At the r2SCAN+rVV10 level, the ligand transfer F* + AlCl(CH3)2 → CH3* + AlFCl(CH3), which hands CH3 to a top Sc atom (originally bonded to 5 F) on 5-coordinated surface site of ScF3 (100) (lateral cell area of 1.62 nm²) (remark: the product has a lower form) shows a length of the new C-Sc bond in the product of 2.17 Å.